DFT results

Formula; Symmetry; Functional; Energy above hull [meV/atom]; Density [g/cm³]; Formation energy with spin-orbit coupling [eV/atom]
Fr2Ni3S4; Fmmm, no. 69; r2SCAN+rVV10; 0.0; 5.62; -0.874